r2SCAN+SOC predicts that holes in the valence band of Sr₂ScGaS₅ [Cmc2₁] has a maximum power factor per unit relaxation time (PF/τ) at room temperature of 7.0 ×10¹⁰ W/(m K² s), a maximum power factor per unit relaxation time (PF/τ) at 600 K of 16 ×10¹⁰ W/(m K² s) and a maximum power factor per unit relaxation time (PF/τ) at 900 K of 25 ×10¹⁰ W/(m K² s).

r2SCAN+U gives La5V2O12 [C2] a dω_max/dP of -0.8 cm-1/GPa, a mode gamma of the highest-energy phonon of -0.14, a lowest mode Grüneisen constant from 50 cm-1 upwards of -0.19 and a volumetric elastic modulus of 127 GPa.

r2SCAN predicts that YAlO2S [P4mm] (at 600 K) has a κL of 11 W m-1 K-1, a lattice thermal conductivity κ_pure of isotopically pure material of 11 W m-1 K-1, a lattice thermal conductivity κL for 100 nm grains of 7.4 W m-1 K-1, a thermal diffusivity α (lattice only) of 4.1 mm²/s, a heat capacity at constant volume (Cv) of 2.64 MJ/(m³ K) and a heat-capacity-weighted anharmonic linewidth (% of frequency) of 2.4.

PBEsol predicts that TiFe₄Ga [F4̄3m] has an electron-phonon mass enhancement parameter λ of minority-spin carriers of 0.39 and a transport EPC parameter in the minority spin channel of 0.38.